Simulation summary

GaPSe2S2 in P1
functional: r²SCAN+rVV10 and r²SCAN
highest longitudinal piezoelectric constant e: 0.09 C/m²
maximum longitudinal piezoelectric strain coefficient: 2.9 pC/N
largest shear component of the piezoelectric strain tensor: 8.4 pC/N
hydrostatic d coefficient magnitude: 2.8 pC/N
longitudinal piezoelectric g constant maximised over direction: 38.7 mV m/N
highest electromechanical coupling constant K² (thickness mode): 0.3 %

cubic double perovskite Sr2AlTaO6
functional: r2SCAN meta-GGA
α_V/3 at 300 K: 7.5 10⁻⁶/K
average linear CTE (300–1000 K): 8.9 10⁻⁶/K
full-QHA average linear expansion coefficient α at 300 K: 7.8 10⁻⁶/K
Grüneisen parameter γ at 300 K: 1.54
isochoric temperature derivative of pressure at 300 K: 4.2 MPa/K
ΔV_ZP/V_static: 0.70 % of volume
experiment: linear thermal expansion coefficient = 9 10⁻⁶/K

MgCdZn2O4 in I-42m, n-type carriers
functional: HSE06 + SOC
S (900 K, doping 1e+18 cm⁻³): -471 uV/K
S (900 K, doping 1e+19 cm⁻³): -277 uV/K
S (900 K, doping 1e+20 cm⁻³): -111 uV/K

SrLa2HfO6 in R3, holes
functional: HSE06 + SOC
S (300 K, doping 1e+18 cm⁻³): 739 uV/K
S (300 K, doping 1e+19 cm⁻³): 541 uV/K
S (300 K, doping 1e+20 cm⁻³): 344 uV/K
S (300 K, doping 1e+21 cm⁻³): 158 uV/K